At the HSE06-D3(BJ)//r²SCAN+rVV10 level, the reaction OH* + phenol → OPh* + H2O (surface group's replacement) on hydroxylated α-cristobalite SiO2(101) (single silanols, 4.9 OH/nm²) (slab area 1.63 nm² per cell) shows a computed band gap of the thin slab before the reaction step (surface states included) of 7.75 eV, an E_HOMO − E_vac of the slab before the reaction step of -9.19 eV, a lowest unoccupied eigenvalue of the slab prior to the step (E_vac = 0) of -1.44 eV, a computed energy gap of the thin slab including surface states at the reaction's saddle point of 5.31 eV, a computed energy gap of the reacted thin slab including surface states once any gaseous product has left of 5.52 eV and an ε_HOMO of the product slab relative to the vacuum level after removal of any volatile product of -6.71 eV.

According to r²SCAN, a Si dangling bond (backed by three C) with added OH near the interface of nitrided SiO2 on the polar faces of 4H-SiC (interface 1 of nitrided SiO2 on Si-face 4H-SiC (0001), 0.7 Å into the 4H-SiC) (remark: one site in one model; the site was built around H, so may be tight; a lower structure may be missing; its depth differs with its charge; not checked against measurements) has an EB vs. free OH radical, positive if bound, constant charge 0 of 5.47 eV, a binding energy (positive if bound) relative to a free OH radical (Fermi level at the VBM of 4H-SiC) of 4.41 eV, a binding energy (positive if bound) relative to a free OH radical (Fermi level at mid-gap of 4H-SiC) of 5.47 eV and a binding energy (positive if bound) relative to a free OH radical (Fermi level at the CBM of 4H-SiC) of 5.31 eV.

According to rev-vdW-DF2, the band of the bend of CH bonded to two C and three Mo (mixed with the bend of CH bonded to two C and two Mo; bend of CH bonded to two C, Mo and Pt; the highest in wavenumber of 4 such; 4 modes per cell) at the reacting site after the step Pt(MeCp)Me3 → Pt(MeCp)Me2* + Me* on clean (110) surface of molybdenum (supercell cross-section 1.1 nm²) (remark: not checked against measurements; other bonds also changed, which the equation doesn't show; the product may have lower forms) has an infrared intensity I⊥ (per cell, field perpendicular to the surface plane) of 0.3 km/mol.

According to HSE06-D3(BJ)//r²SCAN+rVV10, the etch step PF3(g) → F (on 2 Ga) + PF2 (on 1 Ga and 1 O), with the surface's Ga-O parted (PF3 breaking its P-F bond) on bare (010) surface of β-Ga2O3 (supercell cross-section 1.37 nm²) (remark: not checked against measurements; the path starts from an adduct; the saddle covers only a later part of the step; the saddle covers only part of the step; the surface is metastable, as it has a lower form) has an Ea (reverse) of 2.01 eV.

According to LAK on r²SCAN geometries, an In atom (bonded to 6 O; 3.15 Å from the defect) at an O vacancy holding two H (charge 0; as two H on metals; the missing O was bonded to 1 Ga and 2 Zn; nearest metals Ga at 1.9 Å, Zn at 1.9 Å, Zn at 2.1 Å, Zn at 3.1 Å and Ga at 3.3 Å) in amorphous 1:1:2 indium-gallium-zinc oxide (remark: such values missed their lab check, which had only other elements; a learned potential made the glass; the sign means little, as η is near 1) has an indium-115 quadrupolar coupling C_Q of 134 MHz.

According to LDA, WSSe bilayer on the AbA BcB-to-AbA CaC sliding path, upper layer S-W-Se and lower layer Se-W-S (bottom to top) (compressive normal stress of 4 GPa across the layers, letters run bottom to top, capital letters denote anions) (remark: not checked against measurements) has a lattice constant a (taken from the isolated layer and kept fixed) of 3.191 angstrom, a change in the vacuum-to-vacuum electric potential difference, top minus bottom of 307.5 mV, an out-of-plane 2D switchable polarisation (magnitude of ΔPz/2) of 1.361 pC/m, an interlayer slip barrier of 45.60 meV per unit cell, an area-normalised energy barrier to interlayer sliding of 5.172 meV/Å² and a τ_max for interlayer sliding of 1414 MPa.

At the r²SCAN+rVV10//rev-vdW-DF2 level, the reaction SiHCl3* → SiCl3* + H* on Si-terminated Mo3Si(110) precovered with 8.9 C per nm² (1.35 nm² cell) (remark: the same calculation in rev-vdW-DF2 missed its lab check on clean surfaces' barriers; the surface itself rearranges; may include a further rebuilding of the surface) shows an Ea from the adsorbed reactant of 0.69 eV.

According to r²SCAN molecular dynamics, the recoil ejection of AlH from the surface of (111)-oriented aluminum with 3.6 × 10¹⁴ hydrogen atoms/cm² added to its bare surface (one run with AlH recoiling as a unit at an initial 3.645 eV along the outward normal, bound to the surface by 6 Al–Al bonds, its Al starting 1.61 Å below the uppermost atom, 0.83 nm² supercell at 0 K) has a max. AlH restoring force of 1.74 eV/Å, a vertical displacement of AlH at maximum force of 1.74 angstrom, an AlH exit angle relative to the normal as it clears the surface of 3 deg, a lateral KE of the ejected AlH as it comes clear of 0.00 eV, an internal (rotational + vibrational) kinetic energy of the ejected AlH as it comes clear of 0.01 eV and a lattice kinetic energy as the departing AlH clears the slab of 0.23 eV.

According to optB88-vdW on rev-vdW-DF2 geometries, an ordered monolayer of the carboxylic acid C7H5F9O2 (R-COOH → RCOO* + ½ H2, R = 1H,1H,2H,2H-perfluorohexyl) on (111) face of bare platinum (Γ = 3 molecules nm⁻², 1/cell) (remark: not checked against measurements) has a ΔE_rxn per molecule (vs uncoated surface + gas, negative if favourable) of -0.98 eV.

According to RPBE//rev-vdW-DF2, adsorbed Zn atom on Zn-precovered Ru(0001), precoverage 15.7 × 10¹⁴ cm⁻² (cell cross-section 1.59 nm^2) (remark: the same calculation in rev-vdW-DF2 missed its lab check on clean surfaces) has an adsorption energy (negative values indicate binding) of -0.16 eV.

According to DD-r²SCAN, a carbon-on-silicon antisite defect complexed with a silicon vacancy defect (CSi–VSi) in 3C-SiC (minimum-energy configuration at every charge state) (remark: the spin is unsure; not checked against measurements) has a (0/-) defect level above the top of the valence band of 1.70 eV, a pressure dependence of the (0/-1) level above EV, d(ET − EV)/dP of -5 meV/GPa and a rate of change with pressure of EC − ET for the (0/-1) level of 4 meV/GPa.

At the ωB97M-V/C-PCM//B3LYP-D4 level, the aqueous cleavage of the Ge-N bond of Ge(OH)3-NHGeH3 (a cluster model of germanium oxynitride) by H2O2 (keeping its O-O bond) (microsolvated by 3 extra waters, 1 mol/L etchant, associative route) (remark: this method missed its lab check) shows a free energy of the pre-reaction complex with respect to the isolated reactants at 25 °C of 21.3 kJ mol⁻¹, a first transition-state Gibbs energy referenced to infinitely separated reactants (germanium–oxygen bond formation and 2 hydrogen transfers, 25 °C) of 64.8 kJ mol⁻¹, a Gibbs free energy at 25 °C of adduct intermediate Int1 referenced to the infinitely separated reactants of -0.8 kJ mol⁻¹, a relative free energy ΔG of transition state 2 (Ge–O bond making accompanied by 3 H transfers) at 25 °C with the separated reactants taken as zero of 59.8 kJ mol⁻¹, a G(INT2, adduct) − G(separated reactants) at 25 °C of 24.0 kJ mol⁻¹ and a relative Gibbs energy of TS3 (Ge-O scission, 25 °C, separated reactants = 0) of 31.8 kJ mol⁻¹.

According to r²SCAN, a Ga dangling bond (backed by three N) with added SH near the interface of Al2O3 on Al0.25Ga0.75N(0001) (d = 0.8 Å into Al0.25Ga0.75N, interface 1: Ga-polar Al0.25Ga0.75N(0001)/Al2O3) (remark: one site in one model; the site was built around H, so may be tight; a lower structure may be missing; the passivant also bonds to other atoms; the passivant doesn't stay bonded at the defect; the defect moves or rebonds away from this site; a nearby site is lower; a lower state of another sort isn't counted; its depth differs with its charge; not checked against measurements) has an EB vs. free SH radical, positive if bound, constant charge +1 of -0.02 eV.

According to PBEsol on HSE06 geometries, interstitial tungsten (W_i) in cubic GaAs (charge +1, spin 1/2, about C3v symmetry, nucleus: W with 4 Ga at 2.57 to 2.74 Å and 6 As at 2.78 to 2.89 Å, part of the defect and with the most spin) has a net spin within the atom's Voronoi cell of 0.612 electrons.

At the r²SCAN level, aluminum replacing lanthanum complexed with silicon replacing lanthanum (AlLa–SiLa) in hexagonal La2O3 (charge -1, C1 symmetry, local vibrational mode: the 3rd highest of 7, mainly a stretch of O-Si) (remark: its lab check passed, but had no case like this; the structure may be metastable in r2SCAN) shows a harm. freq. of 686 cm^-1, a wavenumber ν̃ in the harmonic approximation (Si-30 replacing Si-28 on the defect's Si site) of 679 cm^-1 and a harmonic vibrational frequency with ¹⁸O substituted for ¹⁶O at an O site 1.72 Å from the defect Si atom of 665 cm^-1.

At the HSE06 level, Zn_Hf near the a-HfO2/a-In3GaZn2O8 interface (at a depth of 2.0 Å in amorphous HfO2 from interface 1, 8-fold coordinated by O) (remark: one site in one model; a metastable level; involves a charge at which the stack's own anions bond to each other; not converged with the cell's size; this method missed its lab check) shows an Et − Ev (+2/+1), a-In3GaZn2O8 of 1.76 eV, a separation between the amorphous In3GaZn2O8 conduction-band edge and the +2/+1 trap level, EC − Et of 0.51 eV, an Et − Ev (+2/+1), a-HfO2 of 2.19 eV and a separation between the amorphous HfO2 conduction-band edge and the +2/+1 trap level, EC − Et of 3.36 eV.

According to ωB97M-V//ωB97X-D3(BJ) (ωB97X-V for some structures), the exchange reaction RuHF4(g) + BH3(g) → RuH2F3(g) + BH2F(g) has an Eckart tunnelling correction factor at the highest transition state, 100 °C, quartet path of 1, an Eckart tunnelling correction factor at the highest transition state, 200 °C, quartet path of 1, an Eckart tunnelling correction factor at the highest transition state, 300 °C, quartet path of 1 and an Eckart tunnelling correction factor at the highest transition state, 400 °C, quartet path of 1.

According to DLPNO-CCSD(T)/CBS//B3LYP-D4 plus ωB97M-V/SMD solvation, hydrolytic Si–H scission in SiF3-H by H3O⁺ under acidic aqueous conditions (1 M etchant, 3 more waters treated explicitly, associative channel, distinct from the lowest-lying path found) (remark: this method missed its lab check; probably too high, as the hydronium must stay beside the bond) has an effective activation Gibbs energy at 25 °C (maximum rise above the lowest preceding minimum, reactants included) of 115.5 kJ mol⁻¹.

According to rev-vdW-DF2, Cu(CH3N(CH3)CH2C(CH3)O) adsorbed on Al/Cu-terminated η2-CuAl(001) (axes b < c < a) has a Cu–N bond length in the adsorbate of 2.02 angstrom and a maximum C-N bond length within the adsorbate of 1.50 angstrom.

At the r²SCAN+rVV10 level, a PtSSe/SnS2 van der Waals bilayer sliding from AbC AcB to AbC BaC stacking, upper PtSSe layer with S facing SnS2, Se facing vacuum and Pt in between (site order bottom to top, uppercase = anion, coherently strained layers) (remark: not checked against measurements) shows a lattice const. of 3.630 angstrom, a biaxial strain ε applied to the SnS2 layer of -0.69 %, a biaxial strain in the PtSSe layer (S-Pt-Se from the bottom) of 0.65 %, an absolute value of the vacuum potential step across an isolated PtSSe layer held at this lattice of 0.736 V, a change in the vacuum-to-vacuum electric potential difference, top minus bottom of -160.3 mV and an out-of-plane 2D switchable polarisation (magnitude of ΔPz/2) of 0.709 pC/m.

At the DD-RSH-CAM level, Na on Mg's site in MgZnO2 [Pmc21] (an ordered alloy) (remark: a further charge may be stable; this method missed its lab check) shows a highest stable charge state of 1 e and a lowest stable charge state q of -1 e.

According to HSE06, an O vacancy near the interface of amorphous La2O3 on amorphous SiO2 (0.8 Å into the amorphous La2O3 from interface 2, at a site bonded to 3 La + 1 Si) (remark: one site in one model; the defect moves or rebonds away from this site) has a net spin magnetic moment in charge state +1 of 1 μB, a smallest Si-La spacing across the vacancy for defect charge +1 of 3.39 angstrom and a highest Hirshfeld atomic spin density, on La, q = +1 of 0.30 μB.

At the PBEsol level, substoichiometric polar Pca2_1 ZrO2 with uncompensated oxygen vacancies occupying 3.12% of the O sublattice ((111) film, in-plane strain 0% (biaxial), Zr32O62 cell, uniform P → −P with polar and spacer layers swapped) (remark: not checked against measurements) shows a ΔEsw (switching barrier) of 45.0 meV per formula unit, an energy difference between the reversed and initial states at fixed dopant positions of 13.0 meV per formula unit and a c-axis spontaneous polarization, half the polarization change on switching of 56.1 μC/cm².

At the transition-state theory with Eckart tunneling on ωB97M-V//ωB97X-D3(BJ) level, the gas-phase reaction Pt(CH3O)(CH3)(CO)2 + CH3OH → Pt(CH3O)2(CO)2 + CH4 (remark: this method missed its lab check on rates) shows a base-10 logarithm of the high-pressure-limit probability of reaction per collision at 100 °C of -31.9, a base-10 logarithm of the high-pressure-limit probability of reaction per collision at 200 °C of -26.5, a base-10 logarithm of the high-pressure-limit probability of reaction per collision at 300 °C of -22.8 and a base-10 logarithm of the high-pressure-limit probability of reaction per collision at 400 °C of -20.2.